Calculations on a (100) slab of orthorhombic AsIn2P [Pmn21, #31] (4.3 Å film) with PBEsol yield an electron affinity (EA) of 3.57 eV.
With LDA, we obtain for an isolated sheet of trigonal Ge2S3Se3Sn [P31m, #157] (2 layers) (remark: doubtful) an electron affinity (EA) of 5.72 eV.